DFT results

formula & space group & theory & site magnetic moment (max.) [μB] & magnetization [T] & energy gain of the FM state over the most stable alternative spin configuration [meV per magnetic atom] \\
\hline
GdB$_3$O$_6$ (gadolinium metaborate) & P2$_1$/c & r²SCAN & 6.86 & 0.00 & -1.3 \\